First-principles data

When Cu3 Ni2 Pt1 (R-3m, rhombohedral) is calculated with r2SCAN+rVV10, the formation enthalpy is -0.04 eV atom⁻¹. We ran r2SCAN+D3(BJ) on Ca1 Pd2 Sn1 (Pmmn, orthorhombic) and found that its formation enthalpy is -0.76 eV atom⁻¹. We ran GGA-PBEsol on Fe1 Sb2(010) surface (Pnnm, orthorhombic) (6.4 Å film) and found that its surface energy is 1.20 J/m^2. We ran HSE06 on a Ga-for-Al substitution in Al2 F2 K2 O3 (C2/m, monoclinic) (25% Ga) and found that its computed maximum gap around the Fermi energy is 5.542 eV and its computed gap between the highest occupied and lowest unoccupied levels is 5.542 eV.